DFT results

Mn3Ru2CoAs3 (Amm2) / MACE-MPA-0 (machine-learned potential) (remark: without LO-TO splitting) / top zone-centre optical mode 281 cm⁻¹
VScSb (Pnma), (001) slab, 12.6 Å film / HISS (remark: doubtful: it includes the strain energy of another functional's geometry) / surface energy 1.76 J/m²
Al4GaP2As3 (R3m), neutral As monovacancy (V_{As}) (site 3 of 3), 70-atom cell, from the pure elements / LDA (remark: doubtful: it includes the strain energy of another functional's geometry) / E_f 3.55 eV
CaCu5-type YFe5 (P6/mmm), Lu substituting for Y, 1 in 6 / r2SCAN / N(E) within ~0.4 eV of E_F 0.749 states/eV per atom / spin polarisation near the Fermi level -60.99 % / M_tot per cell 72.86 μ_B / highest spin moment of any atom 2.815 μ_B
CuNiTe (F-43m), (110) slab, 6.1 Å film / PBEsol / E_vac − E_F 4.85 eV
CuAg2PSe4 (I-4), Si at the P position (Si_{P}), 1 in 5 / optB88-vdW (remark: doubtful: it includes the strain energy of another functional's geometry) / energy of substitution -1.15 eV
Zn2CaBa3N2Sb2 (Pm) / WC / average volume per atom 26.5 Å^3/atom
Al3Ag5 (R3m) / HSE06 / theoretical energy band gap 0.00 eV
Cu3Ni (P4/mmm), (110) slab, 8.8 Å film / mBEEF / theoretical energy band gap 0.00 eV [lab value: bulk Cu0.75Ni0.25 (alloy, Fm-3m): band gap = 0 eV (metallic, no gap)]
AgPd4 (Immm), (001) slab, 13.8 Å film / HSE06 (remark: doubtful: it includes the strain energy of another functional's geometry) / surface energy 1.63 J/m²
TiPt8 (I4/mmm), Li substituting for Pt (next to 11 Pt and 1 Ti), 12.5% Li / HSE06 / N(E) within ~0.4 eV of E_F 0.411 states/eV per atom
InSc4Y2N7 (C2/m) / AM05 / theoretical widest band gap in the vicinity of the Fermi level 0.455 eV / theoretical highest occupied to lowest unoccupied eigenvalue gap 0.455 eV
CrKS2 (P-3m1), (10-10) slab, 6.2 Å film / SCAN+rVV10 / highest spin moment of any atom 3.001 μ_B
RuBaTeO6 (P312) / r2SCAN+rVV10 / highest spin moment of any atom 1.288 μ_B
FrTe (Pbam), Sb at the Te position (Sb_{Te}), 1 in 16 / r2SCAN / energy of substitution 1.40 eV
NiPd5 (P4/mmm), (101) slab, 10.6 Å film / WC / magnetic moment per atom 0.32 μB per atom
Ga5InS6 (P3m1), Zn at the In position (Zn_{In}), 1 in 4 / LDA (remark: doubtful) / M_tot per cell 0.332 μ_B / highest spin moment of any atom 0.044 μ_B
Te5S (P1) / HSE06+D3(BJ) / hole effective mass (harmonic mean over directions) 0.165 m_0
SnMgSi2O6, free-standing 2D crystal / HSEsol (remark: doubtful) / electron affinity (EA) 0.68 eV
Bi2Se2Te, free-standing 2D crystal / r2SCAN-L / theoretical widest band gap in the vicinity of the Fermi level 1.134 eV / theoretical highest occupied to lowest unoccupied eigenvalue gap 1.134 eV
Ga2CdZn2La2 (C2/m) / PBEsol / incompressibility 66 GPa
Nb4GaC3 (P63/mmc), Hf substituting for Nb (3-fold site), 12.5% Hf / MN15-L / N(E) within ~0.4 eV of E_F 0.251 states/eV per atom
NbHf3CN2 (Imm2), (100) slab, 11.1 Å film / PBEsol / E_vac − E_F 3.19 eV
Cu13Au2 (P-1), Hg at the Au position (Hg_{Au}), 1 in 4 / r2SCAN / energy of substitution 0.68 eV
K2Pb2AsSb (P3m1), Se substituting for Sb, 1 in 4 / revTPSS (remark: doubtful: it includes the strain energy of another functional's geometry) / energy of substitution -0.78 eV
CrZnLa2O6 (R-3), neutral Cr monovacancy (V_{Cr}), 40-atom cell / r2SCAN (remark: doubtful) / theoretical widest band gap in the vicinity of the Fermi level 0.381 eV
ζ′-SnAu5, (10-10) slab, 7.4 Å film / r2SCAN / N(E) within ~0.2 eV of E_F 0.398 states/eV per atom
Ir4FeCr4 (Imm2) / MACE-MPA-0 (machine-learned potential) (remark: doubtful: the cell and its end members may not have kept one structure) / enthalpy of mixing ΔH_mix from the I4/mmm end members Fe5Ir4 and Cr5Ir4 -12.12 meV per atom
beta-BiCsS2 (P2_1/c), (001) slab, 3.6 Å film / PBEsol+D3(BJ) / electron affinity (EA) 1.99 eV
YSiTe3 (P-31m), free-standing 2D crystal, 1 layer / HISS / theoretical energy band gap 1.93 eV
Sc2YN3 (Cmcm), (100) slab, 5.7 Å film / TASK / electron affinity (EA) 1.11 eV
hexagonal HfB2, Na at the Hf position (Na_{Hf}), 1 in 8 / r2SCAN / N(E) within ~0.4 eV of E_F 0.128 states/eV per atom